Simulation summary

hcp Ru(10-10) roughened by a compact island of about half a monolayer of its own atoms, termination whose next layer down is at a depth of 0.78 Å, surface supercell area 92 Å² | LAK + Boltzmann transport (remark: the same calculation in r2SCAN missed its lab check) | complement of the specularity parameter, 1 - p (0 for specular scattering): 0.848 | thickness-normalized surface resistivity contribution, Δρ·t per surface, thick film, current-direction average: 5.74 μΩ cm nm | Δρ·d per surface, thick-film limit, I ∥ [1-210]: 7.80 μΩ cm nm | Δρ·d per surface, thick-film limit, I ∥ [0001]: 3.67 μΩ cm nm
H-adsorbed Si-terminated CoSi2(100) surface of the fluorite phase, 1 H atom per cell, slab cell with in-plane area A = 113 Å^2 | PBEsol + Boltzmann transport (remark: the same calculation in r2SCAN missed its lab check on pure metals; the bare face reconstructs in this cell) | complement of the specularity parameter, 1 - p (0 for specular scattering): 0.545 | Δρ·d per surface, thick-film limit: 9.01 μΩ cm nm | non-specular (diffuse) scattering cross section per defect: -10.2 Å² | excess ρ·t over the clean surface for a normalized defect density of 1 nm⁻²: -1.69 μΩ cm nm
fcc Rh(111) surface with one H adatom per surface cell, slab cell with in-plane area A = 100 Å^2 | LAK + Boltzmann transport (remark: the same calculation in r2SCAN missed its lab check) | complement of the specularity parameter, 1 - p (0 for specular scattering): 0.676 | Δρ·d per surface, thick-film limit: 3.50 μΩ cm nm | non-specular (diffuse) scattering cross section per defect: 2.2 Å² | excess ρ·t over the clean surface for a normalized defect density of 1 nm⁻²: 0.11 μΩ cm nm
fluorite AuAl2(110) roughened by 0.5 monolayer of its own atoms on random lattice sites, mean of 2 samples, 153 Å² surface cell | LAK + Boltzmann transport (remark: the same calculation in r2SCAN missed its lab check on pure metals; the bare face reconstructs in this cell) | complement of the specularity parameter, 1 - p (0 for specular scattering): 0.805 | thickness-normalized surface resistivity contribution, Δρ·t per surface, thick film, current-direction average: 14.30 μΩ cm nm | Δρ·d per surface, thick-film limit, I ∥ [1-10]: 14.29 μΩ cm nm | Δρ·d per surface, thick-film limit, I ∥ [001]: 14.31 μΩ cm nm
D513 Ni2Al3(11-20) with one adsorbed N atom per cell, slab cell with in-plane area A = 135 Å^2 | r2SCAN + Boltzmann transport (remark: this method missed its lab check on pure metals) | complement of the specularity parameter, 1 - p (0 for specular scattering): 0.431 | thickness-normalized surface resistivity contribution, Δρ·t per surface, thick film, current-direction average: 13.10 μΩ cm nm | Δρ·d per surface, thick-film limit, I ∥ [0001]: 15.21 μΩ cm nm | Δρ·d per surface, thick-film limit, I ∥ [1-100]: 10.98 μΩ cm nm | non-specular (diffuse) scattering cross section per defect: 46.8 Å² | excess ρ·t over the clean surface for a normalized defect density of 1 nm⁻²: 14.24 μΩ cm nm
thin SiC layer, melted and quenched, on top of an fcc-Al(111) surface, overlayer of 43 atoms/nm², configurational average (n = 2), 111 Å² surface supercell | PBEsol + Boltzmann transport (remark: the same calculation in r2SCAN missed its lab check; a learned potential made the layer) | complement of the specularity parameter, 1 - p (0 for specular scattering): 0.963 | Δρ·d per surface, thick-film limit: 8.60 μΩ cm nm
fcc Cu(100) roughened by a compact island of about half a monolayer of its own atoms, slab cell with in-plane area A = 102 Å^2 | LAK + Boltzmann transport (remark: the same calculation in r2SCAN missed its lab check) | complement of the specularity parameter, 1 - p (0 for specular scattering): 0.491 | Δρ·d per surface, thick-film limit: 5.60 μΩ cm nm
fcc Rh(111) under a thin melt-quenched SiOCH layer, layer of 55 atoms per nm², mean of 2 samples, 100 Å² surface cell | LAK + Boltzmann transport (remark: the same calculation in r2SCAN missed its lab check; a learned potential made the layer) | complement of the specularity parameter, 1 - p (0 for specular scattering): 0.887 | Δρ·d per surface, thick-film limit: 4.59 μΩ cm nm